We ran DFT (PBEsol) on Ta5Mn4Ni in P4/mmm (+2% biaxial strain in the (001) plane) and found that its density of states within about 0.2 eV of the Fermi energy is 0.617 states/eV per atom, its strain energy per atom is 12.56 meV/atom and its mean in-plane stress σ_∥ (positive = tensile) is 7.192 GPa.

When K2NiCoH6 in P-3m1 is calculated with hybrid DFT (HSE06) (remark: doubtful: the run may have ended in a false, metastable or unconverged electronic or spin state), the density of states within about 0.2 eV of the Fermi energy is 0.168 states/eV per atom, the degree of spin polarisation around E_F is -100 % and the maximum site-projected spin moment is 1.101 μ_B.

When Cu3Ag3Sn2Sb2 in Pm is calculated with DFT (r2SCAN) (remark: doubtful), the density of states within about 0.2 eV of the Fermi energy is 0.387 states/eV per atom.

When SrCuSb in P63/mmc (on the lattice of CaCuSb) is calculated with DFT (PBEsol), the density of states within about 0.2 eV of the Fermi energy is 0.086 states/eV per atom.